First-principles data

According to r²SCAN+SOC, GeInPt5 (P4/mmm, No. 123) has a DOS within ~0.4 eV of EF of 0.442 states/eV per atom.
According to PBEsol, a neutral Ni vacancy (site 2 of 2) in Pd2Ni2AgIn5 (P3m1) (30-atom cell) has a DOS within ~0.4 eV of EF of 0.426 states/eV per atom.
At the HSE06 level, a neutral Ni_P center in Ba2NiP (R3m, No. 160) (28-atom cell) shows a DOS within ~0.4 eV of EF of 0.446 states/eV per atom.
At the HLE17 level, a neutral v_Ru center (site 1 of 2) in NbO8Ru2W (Pmmm, No. 47) (36-atom cell) shows a DOS within ~0.4 eV of EF of 0.555 states/eV per atom.
According to PBEsol, the (11-20) surface of NiAs-type CoSb (P63/mmc) (5.7 Å film) has a DOS within ~0.4 eV of EF of 1.100 states/eV per atom, a DOS spin polarization near EF of -32.14 % and a maximum local spin moment of 0.616 μ_B.
At the r²SCAN+D3(BJ)-ATM level, a neutral H_i center in BiPSc2 (R-3m, No. 166) (28-atom cell) shows a DOS within ~0.4 eV of EF of 0.317 states/eV per atom.
At the HSE06 level, a neutral v_Au center (next to 6 Au and 6 Pt) in Au5Pt4 (I4/mmm, No. 139) (27-atom cell) shows a DOS within ~0.4 eV of EF of 0.587 states/eV per atom.
At the r²SCAN level, NOSc2 (C2/c, No. 15) shows a DOS within ~0.4 eV of EF of 0.261 states/eV per atom.
At the PBEsol level, a Fe_Ni center in Ca3Ga3Ni (P-1, No. 2) (1 in 4) shows a DOS within ~0.4 eV of EF of 0.697 states/eV per atom, a DOS spin polarization near EF of -4.65 %, a net spin magnetic moment per cell of 1.185 μ_B and a maximum local spin moment of 1.683 μ_B.
According to rVV10, a neutral Zr vacancy in HfZrPtTe6 (P3m1) (36-atom cell) has a DOS within ~0.4 eV of EF of 0.404 states/eV per atom.
At the HSEsol level, a neutral Ta vacancy (14-fold site) in Zr2Ta3Si4 (P21/c) (36-atom cell) shows a DOS within ~0.4 eV of EF of 0.282 states/eV per atom.
At the rev-vdW-DF2 level, a Sb_Ir center in IrLaNSi (P4/nmm, No. 129) (1 in 8) shows a DOS within ~0.4 eV of EF of 0.315 states/eV per atom.
According to PBEsol, an Ag_Mg center in Al3Ca2MgPt4 (P-4m2, No. 115) (1 in 4) has a DOS within ~0.4 eV of EF of 0.398 states/eV per atom.
At the HSE06+D3(BJ) level, a neutral Ta_Sn center (site 2 of 2) in ordered TaSnS3.5Se0.5 (P3m1, No. 156) (48-atom cell) shows a DOS within ~0.4 eV of EF of 0.293 states/eV per atom.
At the AM05 level, an In_Zn center in Al2BaMgZn2 (P-3m1, No. 164) (1 in 8) shows a DOS within ~0.4 eV of EF of 0.459 states/eV per atom.
According to HSE03, CaNi4Sn2 (I4/mcm) has a DOS within ~0.4 eV of EF of 0.433 states/eV per atom.
At the r²SCAN+SOC level, a Se_P center (site 3 of 3) in In6N2P3Sb (Pm, No. 6) (1 in 6) shows a DOS within ~0.4 eV of EF of 0.132 states/eV per atom.
According to r²SCAN+rVV10, La2P2Pd5 (P4/mmm, No. 123) has a DOS within ~0.4 eV of EF of 0.285 states/eV per atom.
At the PBEsol level, a neutral Zr-on-Sc antisite in ScHf3Zr2 (P-62m) (48-atom cell) shows a DOS within ~0.4 eV of EF of 0.902 states/eV per atom.
According to r²SCAN+rVV10, a neutral C_i center in GeMnSc (P31m, No. 157) (27-atom cell) has a DOS within ~0.4 eV of EF of 0.583 states/eV per atom, a DOS spin polarization near EF of -33.87 %, a net spin magnetic moment per cell of 31.65 μ_B and a maximum local spin moment of 3.778 μ_B.
At the r²SCAN level, Pt7Cu (Fm-3m) shows a DOS within ~0.4 eV of EF of 1.109 states/eV per atom.
According to HSEsol, GaIr3Y2 (R-3m, No. 166) has a DOS within ~0.4 eV of EF of 0.460 states/eV per atom.
According to PBEsol, GaMnPd2 (I4/mmm, No. 139) has a DOS within ~0.4 eV of EF of 0.413 states/eV per atom, a DOS spin polarization near EF of -22.40 % and a maximum local spin moment of 3.737 μ_B.
When O3V2 (R-3c) is measured, the ordered moment is 1.2 μB (for V). At the AM05 level, corundum-type O3V2 shows a DOS within ~0.4 eV of EF of 0.828 states/eV per atom, a DOS spin polarization near EF of 48.80 % and a maximum local spin moment of 1.226 μ_B.
According to N12, AlCNNb (P3m1, No. 156) has a DOS within ~0.4 eV of EF of 0.177 states/eV per atom.
At the r²SCAN level, Al substituting for Ga in Au2Ga2Sn (P63/mmc) (1 in 12) shows a DOS within ~0.4 eV of EF of 0.288 states/eV per atom.
According to r²SCAN+SOC, a Sc_Ta center in Co2CuTa (P4/mmm, No. 123) (1 in 8) (remark: doubtful: the average over energy may be far from the value at the Fermi level itself, and can even change the other way) has a DOS within ~0.4 eV of EF of 0.586 states/eV per atom.
According to r²SCAN+rVV10, a Co_Pt center in CuPtZr4 (P4/mmm, No. 123) (1 in 4) has a DOS within ~0.4 eV of EF of 0.678 states/eV per atom, a DOS spin polarization near EF of -2.39 %, a net spin magnetic moment per cell of 1.077 μ_B and a maximum local spin moment of 1.616 μ_B.
According to r²SCAN, a neutral v_Hf center in C4HfTa3 (Cmmm, No. 65) (32-atom cell) has a DOS within ~0.4 eV of EF of 0.235 states/eV per atom.
According to optB88-vdW, a neutral v_Si center in MgRhSi2 (Cmcm, No. 63) (32-atom cell) has a DOS within ~0.4 eV of EF of 0.298 states/eV per atom.
According to PBEsol, a Ga_Sn center in PtSc6Sn2 (P31m, No. 157) (1 in 12) has a DOS within ~0.4 eV of EF of 1.244 states/eV per atom.
According to r²SCAN-L, La3S4 (I-43d) (remark: doubtful: the average over energy may be far from the value at the Fermi level itself, and can even change the other way) has a DOS within ~0.4 eV of EF of 0.733 states/eV per atom.